Computed values

[r2SCAN+rVV10] VMoTe2Cl2 (P3m1, no. 156): mass density = 5.48 g/cm3, ΔE vs. competing phases = 9 meV per atom, cohesive energy Ec = 4.12 eV atom⁻¹
[r2SCAN, with independent particles] Ga4As3N (P-43m, no. 215): optical constant k of the film at 365 nm = 1.12, film refractive index at 365 nm = 3.92
[HSE06] VS2 (I-42d): computed E_gap = 0.85 eV
[r2SCAN] TiV2C3 (C2/m, no. 12): modulus of elasticity in shear = 220 GPa, elastic modulus = 531 GPa
[rev-vdW-DF2] BaMgCdSb2 (Pnma): formation energy from the elements = -0.66 eV atom⁻¹
[strained cells' stresses (r2SCAN+rVV10)] CaPb4Se5 (I4/m, no. 87), temperature: 600, bands: hse06, carriers: holes, doping: 19: input longitudinal modulus for the AMSET calculation = 94 GPa
[r2SCAN] Pt5HgZn4 (P4/mmm, no. 123): average volume per atom = 14.8 Å3/atom
[r2SCAN+U] BaLaNiNbO6 (P21/m, no. 11): lowest optical phonon frequency = 41 cm⁻¹